Computed values

1. bare h-La2O3(0001), surface O atom (bonded to 4 La; 1.0 Å below the adsorbate-free surface's top heavy atom) beside reacted acetylacetone (enol) (split into C5H7O2 (on La) and H (on O)), surface concentration Γ = 0.83 nm⁻²: r2SCAN+rVV10 (remark: other products may be lower) shortest bond length O-La 2.34 Å, longest bond length O-La 2.57 Å